{"formula": "a-SiO2 (4.1 OH/nm²)", "case": "reaction O-H* + Hf(NMe2)4 → O-Hf(NMe2)3* + HNMe2 (Hf(NMe2)4 = tetrakis(dimethylamido)hafnium) at a full inhibitor layer of CF3COOH (bound by CF3COOH + OH* → C2O2F3* + H2O; 3.4 per nm²), 1.45 nm² cell, gas at 10 Pa", "xc": "transition-state theory on HSE06-D3(BJ)//r2SCAN+rVV10", "remark": "not checked against measurements; from a constrained structure, not a true saddle; one patch of a glass that a learned potential made; the slab has a lower form; with estimated vibrations", "log10 of the net rate per site in s⁻¹, ignoring competing reactions (150 °C)": -13.1, "log10 of the net rate per site in s⁻¹, ignoring competing reactions (250 °C)": -11.7, "log10 of the net rate per site in s⁻¹, ignoring competing reactions (350 °C)": -10.6}
{"formula": "amorphous Si3N4 surface with 4.3 NH2 nm⁻² and 4.3 NH nm⁻²", "case": "reaction N-H* + CoCp(CO)2 → N-Co(CO)2* + CpH (CoCp(CO)2 = dicarbonyl(cyclopentadienyl)cobalt), 1.16 nm² cell, gas at 10 Pa", "xc": "transition-state theory on r2SCAN+rVV10", "remark": "this method missed its lab check on sticking probabilities; its edge-sharing tetrahedra may be unusually reactive; one patch of a glass that a learned potential made; the slab has a lower form; with estimated vibrations", "log10 of the net rate per site in s⁻¹, ignoring competing reactions (150 °C)": -14.7, "log10 of the net rate per site in s⁻¹, ignoring competing reactions (250 °C)": -12.4, "log10 of the net rate per site in s⁻¹, ignoring competing reactions (350 °C)": -10.7, "log10 of the net rate per site in s⁻¹, ignoring competing reactions (450 °C)": -9.6}
{"formula": "bare W(110)", "case": "reaction MoOF4 → MoF4* + O* at a full inhibitor layer of butanethiol (bound by BuSH → C4H9* + S* + ½ H2; 2.7 per nm²), 1.48 nm² cell, gas at 10 Pa", "xc": "transition-state theory on r2SCAN+rVV10", "remark": "not checked against measurements; an unconfirmed saddle; the inhibitors move aside, over an unknown barrier; the product can fall back, so it assumes a further step that takes 1 s; with estimated vibrations", "log10 of the net rate per site in s⁻¹, ignoring competing reactions (250 °C)": -2.3, "log10 of the net rate per site in s⁻¹, ignoring competing reactions (400 °C)": -1.6, "log10 of the net rate per site in s⁻¹, ignoring competing reactions (550 °C)": -1.2}
{"formula": "bare Ru(0001) slab", "case": "reaction [S]* + Hf(NMe2)4 → NMe2* + [S]Hf(NMe2)3* (Hf(NMe2)4 = tetrakis(dimethylamido)hafnium) at a full inhibitor layer of benzenethiol (bound by PhSH → C6H5* + S* + ½ H2; 1.9 per nm²), 1.57 nm² cell, gas at 10 Pa", "xc": "transition-state theory on rev-vdW-DF2//r2SCAN+rVV10", "remark": "not checked against measurements; from a constrained structure, not a true saddle; the product can fall back, so it assumes a further step that takes 1 s; with estimated vibrations", "log10 of the net rate per site in s⁻¹, ignoring competing reactions (150 °C)": -30.1, "log10 of the net rate per site in s⁻¹, ignoring competing reactions (250 °C)": -28.2, "log10 of the net rate per site in s⁻¹, ignoring competing reactions (350 °C)": -26.8}
{"formula": "a-Al2O3 (7.2 OH/nm²)", "case": "reaction [C6H4N3]* + MoO2Cl2 → Cl* + [C6H4N3]MoO2Cl at a full inhibitor layer of benzotriazole (bound by benzotriazole + OH* → C6H4N3* + H2O; 3.6 per nm²), less one molecule per cell,, 1.11 nm² cell, gas at 10 Pa", "xc": "transition-state theory on rev-vdW-DF2//r2SCAN+rVV10", "remark": "not checked against measurements; from a constrained structure, not a true saddle; one patch of a glass that a learned potential made; the slab has a lower form; with estimated vibrations", "log10 of the net rate per site in s⁻¹, ignoring competing reactions (250 °C)": -7.6, "log10 of the net rate per site in s⁻¹, ignoring competing reactions (400 °C)": -6.2, "log10 of the net rate per site in s⁻¹, ignoring competing reactions (550 °C)": -5.2}
{"formula": "bare Mo(110) slab", "case": "reaction Hf(NMe2)4 → Hf(NMe2)3* + NMe2* (Hf(NMe2)4 = tetrakis(dimethylamido)hafnium) at a full inhibitor layer of butanethiol (bound by BuSH → C4H9S* + ½ H2; 5.9 per nm²), less one molecule per cell,, 1.54 nm² cell, gas at 10 Pa", "xc": "transition-state theory on optB88-vdW//r2SCAN+rVV10", "remark": "not checked against measurements; a surface atom is drawn up, over an unknown barrier; from a constrained structure, not a true saddle; the final products' energy is unknown; with estimated vibrations", "log10 of the net rate per site in s⁻¹, ignoring competing reactions (150 °C)": -70.5, "log10 of the net rate per site in s⁻¹, ignoring competing reactions (250 °C)": -58.3, "log10 of the net rate per site in s⁻¹, ignoring competing reactions (350 °C)": -49.9}
{"formula": "bare Cu(111) slab", "case": "reaction [C2H5O]* + Hf(NMe2)4 → NMe2* + [C2H5O]Hf(NMe2)3 (Hf(NMe2)4 = tetrakis(dimethylamido)hafnium) at a full inhibitor layer of ethanol (bound by EtOH → C2H5O* + ½ H2; 4.7 per nm²), 1.48 nm² cell, gas at 10 Pa", "xc": "transition-state theory on rev-vdW-DF2//r2SCAN+rVV10", "remark": "not checked against measurements; from a constrained structure, not a true saddle; the separated products may be too high; with estimated vibrations", "log10 of the net rate per site in s⁻¹, ignoring competing reactions (150 °C)": -8.3, "log10 of the net rate per site in s⁻¹, ignoring competing reactions (250 °C)": -7.7, "log10 of the net rate per site in s⁻¹, ignoring competing reactions (350 °C)": -7.3}
{"formula": "a-HfO2 (6.7 OH/nm²)", "case": "reaction C6H13S* + H* → HexSH at a full inhibitor layer of hexanethiol (bound by HexSH + OH* → C6H13S* + H2O; 4.2 per nm²), 1.19 nm² cell", "xc": "transition-state theory on r2SCAN+rVV10", "remark": "this method missed its lab check on layers' densities and losses; one patch of a glass that a learned potential made; the loss may only thin the layer", "log10 of the net rate per site in s⁻¹, ignoring competing reactions (150 °C)": 4.8, "log10 of the net rate per site in s⁻¹, ignoring competing reactions (250 °C)": 7.5, "log10 of the net rate per site in s⁻¹, ignoring competing reactions (350 °C)": 9.3, "log10 of the net rate per site in s⁻¹, ignoring competing reactions (450 °C)": 10.4}
{"formula": "bare TiN(100) surface", "case": "reaction [Cl]* + Ru(EtCp)2 → EtCp* + [Cl]Ru(EtCp) (Ru(EtCp)2 = bis(ethylcyclopentadienyl)ruthenium) at a full inhibitor layer of chlorotrimethylsilane (bound by SiMe3Cl → SiC3H9* + Cl*; 2.2 per nm²), less one molecule per cell,, 1.78 nm² cell, gas at 10 Pa", "xc": "transition-state theory on optB88-vdW//r2SCAN+rVV10", "remark": "not checked against measurements; no saddle was found; the products lie above the transition state; with estimated vibrations", "log10 of the net rate per site in s⁻¹, ignoring competing reactions (150 °C)": -23.8, "log10 of the net rate per site in s⁻¹, ignoring competing reactions (250 °C)": -16.0, "log10 of the net rate per site in s⁻¹, ignoring competing reactions (350 °C)": -12.1}
{"formula": "amorphous TiO2 with 4.1 OH per nm²", "case": "reaction O-H* + MoO2Cl2 → O-MoO2Cl* + HCl at a full inhibitor layer of aniline (bound by aniline + OH* → C6H6N* + H2O; 2.7 per nm²), 1.46 nm² cell, gas at 10 Pa", "xc": "transition-state theory on optB88-vdW//r2SCAN+rVV10", "remark": "not checked against measurements; one patch of a glass that a learned potential made; with estimated vibrations", "log10 of the net rate per site in s⁻¹, ignoring competing reactions (250 °C)": 4.2, "log10 of the net rate per site in s⁻¹, ignoring competing reactions (400 °C)": 4.2, "log10 of the net rate per site in s⁻¹, ignoring competing reactions (550 °C)": 4.1}